Experiment gives Sb (R-3m) a = 4.307, c = 11.273 Å (A7, 299 K) and a density of 6.7 g/cm³ (cast). When rhombohedral Sb (R-3m, #166) is calculated with DFT-PBEsol, the cell parameter a is 4.311 Å, the unit cell dimension c is 11.02 Å, the density ρ is 6.840 g/cm³, the mean nearest-neighbor separation is 2.922 Å, the shortest center-to-vertex distance in the Sb coordination polyhedron is 2.922 Å and the largest Sb–ligand distance in the first coordination shell is 3.284 Å.

When TiMoPt3Co3 (P-4m2) is calculated with DFT (LDA) (remark: doubtful: it includes the strain energy of another functional's geometry), the enthalpy of formation is -0.4 eV/atom.

When Pb<sub>2</sub>RbCsI<sub>6</sub> (P4/mmm, #123) is calculated with DFT-PBEsol, the calculated minimum direct energy gap is 1.099 eV.

When RuMoV<sub>2</sub> (Fm-3m, #225) is calculated with SCAN (remark: doubtful), the average Fermi velocity is 3.121 10⁵ m/s.

When tetragonal RbNaPb<sub>2</sub>Cl<sub>6</sub> (P4/mmm, #123) (external pressure of 3 GPa) is calculated with PBE+D3, the hole eff. mass (directional harmonic avg.) is 0.202 m_e.

When Ag<sub>3</sub>AsSe<sub>3</sub> (R3c, #161) (+1.5% biaxial strain parallel to (0001)) is calculated with PBE0, the calculated minimum direct energy gap is 2.357 eV.

We ran SCAN on V<sub>2</sub>CsP<sub>2</sub> (I4/mmm, #139) (remark: doubtful: it includes the strain energy of another functional's geometry) and found that its enthalpy of formation is -0.6 eV/atom.

We ran PBE+U on FeMnF<sub>5</sub> (C2/c, #15) and found that its cell parameter a is 8.783 Å, its b-axis length is 6.388 Å, its unit cell dimension c is 7.611 Å and its β angle of the conventional unit cell is 115.9 °.